(01-18) MoVSc2C4 surface (space group R-3m)
functional: DFT-r2SCAN
surface energy: 1.86 J m⁻²

Pt2Te (space group P63/mmc)
functional: DFT-r2SCAN
E_form: -0.19 eV atom⁻¹

Mo7Si (space group Pm-3)
functional: DFT-r2SCAN
line resistivity at 8 nm linewidth and 300 K (square cross-section, r2SCAN): 56.3 μΩ·cm

Al3YN4 (space group P63mc)
functional: DFT-r2SCAN
modulus of rigidity: 70 GPa
tensile modulus: 186 GPa

Al4Co2O9 (space group P-3c1), start: r²SCAN
functional: GW (G₀W₀@r2SCAN)
computed bandgap energy: 3.49 eV

CrZnMg30O32 (space group P4/mmm)
functional: r2SCAN+U
volumetric mass density: 3.77 g/cm^3
energy above the convex hull of competing phases: 27 meV per atom

antiperovskite Mn4N
functional: DFT-r2SCAN
computed bandgap energy: 0.00 eV

W2Nb3Ti3O16 (space group C2)
functional: r2SCAN, from the optical spectrum
plasma frequency ω_p of the free electrons: 1.85 eV

B1 ScSe
functional: DFT-r2SCAN
variation of reflectance R with polarisation at 633 nm: 0 points
⟨ε_2^inter⟩ (λ = 800–2500 nm): 2.6
spectrally averaged (700–1350 nm) volume-normalised absorption of a small nanosphere in water: 9.7 μm² per μm³
spectrally averaged (400–700 nm) volume-normalised absorption of a small nanosphere in water: 39.3 μm² per μm³

(0001) Sr2Na2N surface (space group P-3m1)
functional: DFT-r2SCAN
surface energy: 0.43 J m⁻²

Cd2GeTe4 (space group I-4), temperature: 600, bands: hse06, carriers: electrons, doping: 19
functional: perturbation theory (r2SCAN)
electronic dielectric constant supplied to AMSET: 9.7

Li7CN2 (space group P4/mmm)
functional: DFT-r2SCAN
volumetric mass density: 0.87 g/cm^3
energy above the convex hull of competing phases: 149 meV per atom
cohesive energy: 3.06 eV atom⁻¹
density of states at the Fermi level: 0.16 per eV per atom

Os2Mo2N (space group P-6m2)
functional: vdW-DF-cx
net spin moment: 0.00 μ_B/atom

CoGeTe (space group Pbca)
functional: r2SCAN+rVV10
modulus of rigidity: 90 GPa
tensile modulus: 214 GPa

FeEu2H6 (space group Fm-3m)
functional: DFT-r2SCAN
volumetric mass density: 6.34 g/cm^3
energy above the convex hull of competing phases: -118 meV per atom
cohesive energy: 3.14 eV atom⁻¹

TiZn2Ba2N4 (space group P42/mcm)
functional: r2SCAN+rVV10
volumetric mass density: 5.97 g/cm^3
energy above the convex hull of competing phases: 145 meV per atom
cohesive energy: 4.38 eV atom⁻¹